Calculated properties

We ran HISS on C<sub>13</sub>H<sub>10</sub>N<sub>4</sub>O<sub>5</sub> (C2) (-1.5% (010) biaxial strain) and found that its m<sub>e</sub>* is 3.22 m0.
When C<sub>6</sub>H<sub>16</sub>O<sub>14</sub> (P-1) (-0.5% (001) biaxial strain) is calculated with HSE06+D3(BJ), the m<sub>e</sub>* is 0.67 m0.
When Al5InP2As4 (P3m1) (+1% uniaxial strain along [1-100]) is calculated with TM, the m<sub>e</sub>* is 0.33 m0.
When Ga<sub>4</sub>CaO<sub>7</sub> (C2/c) (+2.4% axial strain along [100] at fixed cross-section) is calculated with DFT-r2SCAN, the m<sub>e</sub>* is 0.36 m0.
We ran vdW-DF3-opt1 on NiRuTi<sub>2</sub>As<sub>2</sub> (I-42d) and found that its m<sub>e</sub>* is 1.07 m0.
We ran HISS on C<sub>6</sub>N<sub>6</sub>O<sub>3</sub> (P2<sub>1</sub>) (at p = 2 GPa) and found that its m<sub>e</sub>* is 1.93 m0.
We ran DFT (LDA) on CBrAs (R3m) (-1.5% (0001) biaxial strain) (remark: doubtful) and found that its m<sub>e</sub>* is 0.75 m0.
We ran rev-vdW-DF2 on Sn<sub>3</sub>CdMg<sub>2</sub>O<sub>6</sub> (Cm) (shear strain of +2.25% between the [100] and [010] directions) and found that its m<sub>e</sub>* is 0.30 m0.
When C<sub>6</sub>Br<sub>3</sub>F<sub>3</sub> (C2/c) is calculated with r2SCAN+D3(BJ), the m<sub>e</sub>* is 0.74 m0.
We ran DFT-HSE06 on red lead (Pbam) (at p = 9 GPa) (remark: doubtful) and found that its m<sub>e</sub>* is 0.44 m0.
We ran DFT-PBEsol on PdNiCa<sub>2</sub>O<sub>6</sub> (R3) (remark: doubtful) and found that its m<sub>e</sub>* is 3.87 m0.
We ran DFT-r2SCAN on chalcopyrite copper aluminum disulfide (shear strain of +2.25% between the [100] and [001] directions) (remark: doubtful: the result may have an error that comes from the set-up or the analysis) and found that its m<sub>e</sub>* is 0.30 m0. As measured, unstrained CuAlS2 (I-42d) has an electron mass of 0.12 m_e (single crystal, exciton reflectivity analysis).
We ran DFT-r2SCAN on scheelite-type lead tungstate (I4<sub>1</sub>/a) (+1% axial strain in the [001] direction) and found that its m<sub>e</sub>* is 1.02 m0.
When HgZnS<sub>2</sub> (P3m1) (at p = 2 GPa) is calculated with DFT (LDA), the m<sub>e</sub>* is 0.06 m0.
When VPO5 (P42/mbc) is calculated with DFT-PBEsol, the m<sub>e</sub>* is 2.47 m0.
When CuAg<sub>4</sub>Cl<sub>5</sub> (R3m) (+2.4% (0001) biaxial strain, out-of-plane dimension fixed) is calculated with GFN1-xTB (tight binding), the m<sub>e</sub>* is 0.85 m0.
When Mg<sub>6</sub>S<sub>2</sub>SeTe<sub>3</sub> (P3m1) is calculated with DFT-r2SCAN, the m<sub>e</sub>* is 0.26 m0.
We ran DFT (LDA) on Al<sub>2</sub>InAs<sub>3</sub> (Imm2) (+2% axial strain in the [001] direction) and found that its m<sub>e</sub>* is 0.07 m0.
We ran rVV10 on SbSe<sub>2</sub> (C2/m) (+2% (001) biaxial strain) (remark: doubtful) and found that its m<sub>e</sub>* is 0.14 m0.
We ran rev-vdW-DF2 on SnTl<sub>2</sub>F<sub>2</sub>Cl<sub>4</sub> (C2/m) (-2% (001) biaxial strain) and found that its m<sub>e</sub>* is 0.78 m0.
When In<sub>3</sub>ScC<sub>3</sub> (P6<sub>3</sub>/mmc) is calculated with HSE12s, the m<sub>e</sub>* is 0.14 m0.
We ran vdW-DF-cx on nitrogen (P-1) (at p = 1 GPa) and found that its m<sub>e</sub>* is 1.19 m0.
When BeMg3S2Se2 (R3m) is calculated with rSCAN, the m<sub>e</sub>* is 0.27 m0.
When Si<sub>3</sub>GeC<sub>2</sub> (Cmc2<sub>1</sub>) (+0.5% axial strain in the [100] direction) is calculated with SCAN+rVV10, the m<sub>e</sub>* is 0.30 m0.
When GeH<sub>2</sub>Cl<sub>2</sub> (C2/m) is calculated with MS2, the m<sub>e</sub>* is 0.55 m0.
We ran BEEF-vdW on C<sub>6</sub>H<sub>2</sub>B<sub>2</sub>Cl<sub>2</sub>Se<sub>4</sub> (P-1) (-3% (001) biaxial strain) and found that its m<sub>e</sub>* is 1.19 m0.
We ran mBJ+SOC on AlIrTiSr (F-43m) (remark: doubtful) and found that its m<sub>e</sub>* is 0.40 m0.
When Al<sub>6</sub>Te<sub>2</sub>Se<sub>3</sub>S (P3m1) (+1% (0001) biaxial strain) is calculated with HSE06+D3, the m<sub>e</sub>* is 0.44 m0.
When B<sub>6</sub>NP<sub>5</sub> (Pmm2) (-3% (001) biaxial strain) is calculated with DFT-PBEsol, the m<sub>e</sub>* is 0.37 m0.
We ran DFT-PBEsol on AlZn<sub>2</sub>LiSe<sub>4</sub> (I-4) and found that its m<sub>e</sub>* is 0.16 m0.
When RuGe3O8 (Immm) is calculated with MS2, the m<sub>e</sub>* is 2.11 m0.
When Zn<sub>2</sub>Hg<sub>3</sub>S<sub>5</sub> (Cm) is calculated with AM05, the m<sub>e</sub>* is 0.07 m0.